Calculated properties

According to HISS+SOC, LiSiGeAs<sub>3</sub> (Cc, No. 9) has an energy of mixing from LiGe2As3 and LiSi2As3 in the Imm2 structure of -1.403 meV/atom.